{"formula": "monoclinic gallium(III) sulfide", "sg": "No. 9", "xc": "BEEF-vdW", "calculated bandgap energy [eV]": 1.73, "observed": "optical gap 3.44 eV (α, monoclinic)"}
{"formula": "SrMoF6", "sg": "C2/m", "xc": "HSE06 hybrid DFT", "remark": "doubtful", "calculated bandgap energy [eV]": 2.18}
{"formula": "Zn2SnGeP4", "sg": "I-4", "xc": "HSE06 hybrid DFT", "calculated bandgap energy [eV]": 1.91}
{"formula": "barium tantalum oxide (Ba₂Ta₂O₇)", "sg": "No. 74", "xc": "TM", "calculated bandgap energy [eV]": 3.11}
{"formula": "Bi2O2S", "sg": "Fmmm", "xc": "DFT-LDA", "calculated bandgap energy [eV]": 0.74}
{"formula": "SnSi3O8", "sg": "Cmmm", "xc": "vdW-DF2", "calculated bandgap energy [eV]": 2.60}
{"formula": "tin disulfide", "sg": "No. 122", "xc": "DD-r2SCANH", "calculated bandgap energy [eV]": 3.48, "observed": "SnS2 (P-3m1): band gap 2.31 eV"}
{"formula": "magnesium scandium nitride (MgSc₂N)", "sg": "No. 166", "xc": "GGA-PBEsol", "calculated bandgap energy [eV]": 0.00}
{"formula": "ThTeF₂", "sg": "No. 59", "xc": "HSE06 hybrid DFT", "calculated bandgap energy [eV]": 2.07}
{"formula": "w-BN", "sg": "P63mc", "case": "-0.5% biaxial strain in the (11-20) plane", "xc": "non-SCC DFTB (tight binding)", "calculated bandgap energy [eV]": 8.81, "observed": "unstrained BN (phase not stated): band gap 6.4 eV (300 K, indirect)"}
{"formula": "RuCoNiAl₃ intermetallic", "sg": "No. 99", "case": "+2% biaxial strain in the (001) plane, other dimensions held", "xc": "HSE12", "calculated bandgap energy [eV]": 0.00}
{"formula": "GaAlNSb", "sg": "Cc", "xc": "HSE06 hybrid DFT", "calculated bandgap energy [eV]": 1.14}